crystal; case; functional; remark; result
Σ93 (825)[11-2] symmetric tilt grain boundary in fcc Rh; -; PBEsol + Landauer transport; the same calculation in r2SCAN missed its lab check; "specific resistance 0.415 fΩ m²; mean electron reflection probability 49.0 %; Landauer conductance per area 1.180 ×10¹⁵ S/m²"
the CsCl-type RuSi(110) / 4 atomic planes of hcp Ru(0001) / CsCl-type RuSi(110) junction; listed from the bottom up, matched at 8:15:8 surface cells, strained by up to 1.1%, close-packed rows parallel; r2SCAN + Landauer transport; "this method missed its lab check on sharp joins of pure metals; an idealized interface"; "specific resistance 7.38 fΩ m²; mean electron reflection probability 75.7 %; Landauer conductance per area 0.1025 ×10¹⁵ S/m²"
the Σ13 (431)[-111] symmetric tilt grain boundary in fcc Cu; -; PBEsol + Landauer transport; the same calculation in r2SCAN missed its lab check; "specific resistance 0.141 fΩ m²; mean electron reflection probability 14.1 %; Landauer conductance per area 0.9954 ×10¹⁵ S/m²"
Σ3 (112)[1-10] symmetric tilt grain boundary in rock-salt HfN; -; LAK + Landauer transport; the same calculation in r2SCAN missed its lab check on pure metals' clean boundaries; "specific resistance 2.21 fΩ m²; mean electron reflection probability 71.7 %; Landauer conductance per area 0.3250 ×10¹⁵ S/m²"
the Σ17 (410)[001] symmetric tilt grain boundary in L12 Al3Sc; -; r2SCAN + Landauer transport; this method missed its lab check on pure metals' clean boundaries; "specific resistance 1.89 fΩ m²; mean electron reflection probability 52.3 %; Landauer conductance per area 0.2762 ×10¹⁵ S/m²"
hcp Ru(0001) / 3.1 O atoms per nm² / CsCl-type RuAl(110) junction; stacking listed from the bottom, 15:8 coincidence supercell, up to 2% strain, close-packed rows aligned; r2SCAN + Landauer transport; "this method missed its lab check on sharp joins of pure metals; an idealized interface; it has moments that may be an artifact"; "specific resistance 1.35 fΩ m²; mean electron reflection probability (incident from the lower Ru) 70.3 %; mean electron reflection probability (incident from the upper RuAl) 63.5 %; Landauer conductance per area 0.4941 ×10¹⁵ S/m²"
C40 NbSi2(0001) / 7 atomic planes of Ta-terminated rock-salt TaN(111) / C40 NbSi2(0001) junction; bottom-up layer order, 3:7:3 surface meshes in the common cell, largest strain 0.6%, in-plane misorientation of close-packed rows 17° between layers 1 and 2 and 17° between layers 2 and 3; PBEsol + Landauer transport; "the same calculation in r2SCAN missed its lab check on sharp joins of pure metals; an idealized interface"; "specific resistance 4.42 fΩ m²; mean electron reflection probability 61.5 %; Landauer conductance per area 0.1390 ×10¹⁵ S/m²"
Mo2N (fcc metal with ordered N in half of its octahedral holes)(001) / fcc Ir(111) junction; bottom layer named first, 6:17 surface-cell coincidence, residual strain ≤ 1.6%, close-packed rows at 4° to those of the preceding crystal; PBEsol + Landauer transport; "the same calculation in r2SCAN missed its lab check on sharp joins of pure metals; an idealized interface; may not be converged; a lower structure may exist"; "specific resistance 2.20 fΩ m²; mean electron reflection probability (incident from the lower Mo2N) 56.4 %; mean electron reflection probability (incident from the upper Ir) 83.5 %; Landauer conductance per area 0.3177 ×10¹⁵ S/m²"